Q: What does rev-vdW-DF2 give for a single C atom adsorbed on a suspended 2H-WSe2 monolayer (remark: the same atoms are lower as another defect; such values missed their lab check)?
A: The transition level above valence band (0/-1) is 1.54 eV, the transition level below conduction band (0/-1) is 0.06 eV and the transition level relative to the vacuum level (0/-1) is -3.78 eV.

Q: What does HSE06 + a hydrogenic model with r2SCAN's band mass give for an interstitial Na atom in tellurium-I (remark: an unsure finite-size correction; a lower state may be missing; spin-orbit coupling matters here, and is left out; this method missed its lab check)?
A: The transition level above valence band (+1/0) is 0.72 eV and the transition level below conduction band (+1/0) is 0.00 eV.